r2SCAN gives the random-alloy phase of SnxGe1−xO2 (x = 0.381) in P42/mnm, tetragonal an energy of formation of -1.79 eV per atom.
r2SCAN+rVV10 predicts that LiO2Sb in P21/c, monoclinic has an energy of formation of -1.77 eV per atom.
r2SCAN+rVV10 gives NaS4TaTl2 in Pmn21, orthorhombic an energy of formation of -0.92 eV per atom.
r2SCAN gives rock-salt ZrN in Fm-3m an energy of formation of -1.94 eV per atom. In experiments on it, the formation enthalpy is -368.4 kJ/mol (298 K).
r2SCAN gives the random-alloy phase of HfxZr1−xO2 (x = 0.625) in Pbca, orthorhombic an energy of formation of -3.76 eV per atom.
r2SCAN+rVV10 gives NiS2 in P21/c an energy of formation of -0.35 eV per atom. In the lab, NiS2 (Pa-3) shows a formation enthalpy of -131.4 kJ/mol (298 K).
r2SCAN+rVV10 gives the random-alloy phase of ZnTe1−xSex (x = 0.111) in F-43m, cubic an energy of formation of -0.56 eV per atom.
r2SCAN predicts that trigonal C5V6 has an energy of formation of -0.66 eV per atom.
r2SCAN gives Bi5Ir2O12 in C2/m, monoclinic an energy of formation of -1.12 eV per atom.
r2SCAN predicts that the random-alloy phase of LuxTb1−xVO4 (x = 0.25) in I41/amd, tetragonal has an energy of formation of -3.29 eV per atom.
r2SCAN+U predicts that B6CrO18Sr6Y in R-3, rhombohedral has an energy of formation of -3.15 eV per atom.
r2SCAN+rVV10 gives Ba2Bi2Se5 in P-3m1, trigonal an energy of formation of -1.24 eV per atom.
r2SCAN+U+rVV10 gives MnW2Cl10 in C2/c an energy of formation of -1.14 eV per atom.
r2SCAN+rVV10 gives C16H34Cu2N8O2PtS4 in P-1, triclinic an energy of formation of -0.13 eV per atom.
r2SCAN+rVV10 gives Br2S2Th in P-1, triclinic an energy of formation of -1.67 eV per atom.
r2SCAN+rVV10 predicts that SSeSn in P63mc, hexagonal has an energy of formation of -0.47 eV per atom.
r2SCAN predicts that a random alloy of Ag0.367Cu0.633GaO2 in R-3m has an energy of formation of -1.47 eV per atom.
r2SCAN predicts that the random-alloy phase of (BaxSr1−x)2SiO4 (x = 0.625) in Pnma, orthorhombic (remark: The cell didn't keep the structure that is given, since the atoms of one kind of site moved 0.26 Å together, so its values are those of a distorted form) has an energy of formation of -3.26 eV per atom.
r2SCAN predicts that the random-alloy phase of Zr2.875Rh0.125N4 in Pnma, orthorhombic has an energy of formation of -1.69 eV per atom.
r2SCAN+rVV10 predicts that a random alloy of In0.111Ga0.889As in F-43m has an energy of formation of -0.42 eV per atom.
r2SCAN+rVV10 predicts that a random alloy of Mo0.889W0.111Se2 in P63/mmc has an energy of formation of -0.74 eV per atom.
r2SCAN+rVV10 predicts that HgSn3SbP in P21/m has an energy of formation of 0.06 eV per atom.
r2SCAN+rVV10 gives a random alloy of Sc0.75Ti0.25Te in P63/mmc an energy of formation of -1.22 eV per atom.
r2SCAN gives pre-perovskite O3PbTi an energy of formation of -2.54 eV per atom. In the lab, O3PbTi (macedonite, P4mm) shows a formation enthalpy of -1198.7 kJ/mol (298.15 K).